Computed values

- B diffusion along the Σ = 5 symmetrical [001] tilt boundary on the (310) plane in body-centred cubic W: DFT (r2SCAN) (remark: this method missed its lab check) solute segregation energy from the preferred site in bulk tungsten (negative for binding) -4.26 eV